DFT results

1. coherent epitaxial film of Al0.25Ga0.75N on the (0001) surface of GaN, N atom (bonded to 4 Ga at 1.91 to 1.99 Å; 2.3 Å from the defect's centre; 1.6 Å into the GaN from the interface at the Ga face (0001) of GaN) at interstitial H (charge -1; 2.9 Å into the GaN from the interface at the Ga face (0001) of GaN) in a stack: HSE06 hybrid DFT (remark: one small model of the interface; the alloy is an ordered stand-in) net charge on N from ground-state IAO population analysis -0.85 e